Calculated properties

Crystal; Symmetry; Functional; Calculated E_g [eV]
AlGaYN3; Cc; r2SCAN+D3(BJ)-ATM; 2.73
MoTiSr3O8; R3m; revPBE; 2.77